Simulation summary

amorphous B58K28Si14 oxide | r2SCAN with HSE06's shift (remark: a learned potential made the glass) | calculated optical gap E<sub>opt</sub> from Tauc extrapolation 6.713 eV | refractive index n at λ = 633 nm 1.471